Q: What does DFT-HSE06 give for orthorhombic EuMg₂Ag (Cmcm, no. 63)?
A: The volume is 27 Å³/atom.

Q: What does DFT-r2SCAN give for orthorhombic MgHg₃S₂Se₂ (Fmm2, no. 42)?
A: The volume is 27 Å³/atom.